amorphous-phase SiO₂, one Ne atom / r²SCAN on r²SCAN+rVV10 geometries (remark: not checked against measurements; a learned potential made the glass) / ΔE_sol (free gas → lowest-energy site, negative if exothermic, median over 5 cells) -0.06 eV